Compound & Symmetry & System & Theory & Remark & Energy of substitution [eV] \\
\hline
Co2TiO4 & Imma & Ta substituting for Ti, 1 in 4 & PBEsol & not the ground state & 0.89 \\
L12 TiPd$_3$ & - & Co incorporated on the Pd sublattice, 1 out of 24 & HSE06 & doubtful: it includes the strain energy of another functional's geometry & 1.45 \\
B2 CoAl & - & Zn incorporated on the Co sublattice, 1 out of 16 & r2SCAN & - & 1.73 \\
B2 NiAl & Pm-3m & Si substituting for Ni, 1 in 16 & HSE06 & - & 2.19 \\